With RPBE//rev-vdW-DF2, we obtain for the reaction Rh(CH2CHCH2)3(g) + 3/4 CH3CH2OH(g) → Rh(s) + 3 CH3CHCH2(g) + 3/4 CH2CO(g) (remark: this method missed its lab check, putting depositions too far uphill) a ΔE$_{elec}$ of reaction of -0.87 eV, a reaction Gibbs energy at 200 °C with all gaseous species at partial pressures of 1 bar of -2.82 eV, a reaction Gibbs energy at 300 °C with all gaseous species at partial pressures of 1 bar of -3.19 eV and a reaction Gibbs energy at 400 °C with all gaseous species at partial pressures of 1 bar of -3.56 eV.
With r²SCAN+rVV10//rev-vdW-DF2, we obtain for the reaction Ru(EtCp)(dmpd)(g) + 28 O3(g) → Ru(s) + 14 CO2(g) + 10 H2(g) + 28 O2(g) (dmpd: 2,4-dimethylpentadienyl) (remark: this method missed its lab check, putting depositions too far uphill) a ΔE$_{elec}$ of reaction of -103.33 eV, a reaction Gibbs energy at 200 °C with all gaseous species at partial pressures of 1 bar of -119.52 eV, a reaction Gibbs energy at 300 °C with all gaseous species at partial pressures of 1 bar of -122.62 eV and a reaction Gibbs energy at 400 °C with all gaseous species at partial pressures of 1 bar of -125.69 eV.
With r²SCAN+rVV10//rev-vdW-DF2, we obtain for the reaction Mo(acac)3(g) + 3/4 (CH3)3CNH2(g) → Mo(s) + 3/4 CH3CN(g) + 27/4 C2H4(g) + 3 CO2(g) (acac: acetylacetonate) (remark: this method missed its lab check, putting depositions too far uphill) a ΔE$_{elec}$ of reaction of 8.16 eV, a reaction Gibbs energy at 200 °C with all gaseous species at partial pressures of 1 bar of 0.98 eV, a reaction Gibbs energy at 300 °C with all gaseous species at partial pressures of 1 bar of -0.38 eV and a reaction Gibbs energy at 400 °C with all gaseous species at partial pressures of 1 bar of -1.71 eV.
Calculations on the reaction Ir(C2H4)2Cp(g) + 6 chd(g) → Ir(s) + 7 C6H6(g) + 7/2 H2(g) + 3 CH4(g) (chd: 1,3-cyclohexadiene) with RPBE//rev-vdW-DF2 (remark: this method missed its lab check, putting depositions too far uphill) yield a ΔE$_{elec}$ of reaction of -6.26 eV, a reaction Gibbs energy at 200 °C with all gaseous species at partial pressures of 1 bar of -10.75 eV, a reaction Gibbs energy at 300 °C with all gaseous species at partial pressures of 1 bar of -11.50 eV and a reaction Gibbs energy at 400 °C with all gaseous species at partial pressures of 1 bar of -12.27 eV.
Calculations on the reaction Rh(C2H4)2Cp(g) → Rh(s) + 23/4 C(s) + 13/4 CH4(g) with optB88-vdW//rev-vdW-DF2 (remark: this method missed its lab check, putting depositions too far uphill) yield a ΔE$_{elec}$ of reaction of -4.82 eV, a reaction Gibbs energy at 200 °C with all gaseous species at partial pressures of 1 bar of -6.10 eV, a reaction Gibbs energy at 300 °C with all gaseous species at partial pressures of 1 bar of -6.34 eV and a reaction Gibbs energy at 400 °C with all gaseous species at partial pressures of 1 bar of -6.57 eV.
Calculations on the reaction Ni(iPr-amd)2(g) + 6 SiH2Cl2(g) → NiSi2(s) + 2 CH3CH(CH3)NC(CH3)NC(CH3)CH3(g) + 4 SiHCl3(g) + 5 H2(g) (iPr-amd: N,N'-diisopropylacetamidinate) with rev-vdW-DF2 (remark: this method missed its lab check, putting depositions too far uphill) yield a ΔE$_{elec}$ of reaction of -0.78 eV, a reaction Gibbs energy at 200 °C with all gaseous species at partial pressures of 1 bar of -3.63 eV, a reaction Gibbs energy at 300 °C with all gaseous species at partial pressures of 1 bar of -4.12 eV and a reaction Gibbs energy at 400 °C with all gaseous species at partial pressures of 1 bar of -4.62 eV.